Simulation summary

Within LDA, a (001) film of BiF2Cl (about 14 Å thick (on the ordered crystal's own axes), with Br for the outermost F) is found to have a theoretical E_gap of 2.7 eV. Within rVV10, a sheet of SiP (space group R3m) (1 layer) is found to have an ionization potential of 6.1 eV.